DFT results

bismuth disulfide (BiS$_{2}$) (space group C2/m, no. 12), (311) facet, terminated by S over S and Bi / r²SCAN+rVV10 / specific surface energy: 0.35 J/m^2
Hf1 N1 Ti3 (space group Pmn2$_{1}$, no. 31), (010) facet, terminated by Hf over Ti / DFT (r2SCAN) / specific surface energy: 2.04 J/m^2
Al4 Pt13 Y6 (space group Im$\bar{3}$m, no. 229), (110) facet, terminated by half a plane of Al over Pt / DFT (r2SCAN) / specific surface energy: 1.73 J/m^2
Bi1 Ca1 F1 S2 (space group P4/nmm, no. 129), (001) facet, terminated by S over Bi / r²SCAN+rVV10 / specific surface energy: 0.28 J/m^2
Bi3 Ca5 O1 (space group I4/mcm, no. 140), (101) facet, terminated by half a plane of Ca over Bi / r²SCAN+rVV10 / specific surface energy: 0.74 J/m^2
Ba1 O6 Pb1 Si2 (space group Cmcm, no. 63), (110) facet, terminated by Pb over 2 O / DFT (r2SCAN) / specific surface energy: 0.88 J/m^2
Mo1 N2 Na4 O2 (space group P$\bar{1}$, no. 2), (2$\bar{2}$1) facet, terminated by Na (out of Na$_{4}$MoO$_{2}$) over N, Na$_{3}$MoO$_{2}$ (out of Na$_{4}$MoO$_{2}$) and N / DFT (r2SCAN) / specific surface energy: 0.77 J/m^2
melilite-type Sr$_{2}$MnSi$_{2}$O$_{7}$, (110) facet, terminated by half a plane of Mn over 2 O / r²SCAN+U / specific surface energy: 1.19 J/m^2
P1 Pd1 Sm1 (space group P6$_{3}$/mmc, no. 194), (0001) facet, terminated by half a plane of Sm over PdP / DFT (r2SCAN) / specific surface energy: 1.54 J/m^2
ordered Sc$_{4.5}$Al$_{1.5}$N (space group P$\bar{3}$m1, no. 164), (0001) facet, terminated by Sc$_{3}$Al over N, Sc$_{3}$Al and N / DFT (r2SCAN) / specific surface energy: 1.30 J/m^2
Ba1 Mg2 P2 (space group I4/mmm, no. 139), (001) facet, terminated by half a plane of Ba over P / DFT (r2SCAN) / specific surface energy: 0.62 J/m^2
antifluorite dimagnesium silicide, (110) facet, terminated by half a plane of Mg$_{2}$Si over Mg$_{2}$Si / DFT (r2SCAN) / specific surface energy: 0.86 J/m^2